First-principles data

r²SCAN predicts that Ag2EuBaSe2F2 (P4mm) has a resistivity–mean free path product along the worst axis of 650 ×10⁻¹⁶ Ω m² and a spin polarization of the current of 26 %.

r²SCAN gives Sr2MgGa3 (Fmmm) a resistivity–mean free path product along the worst axis of 44.3 ×10⁻¹⁶ Ω m².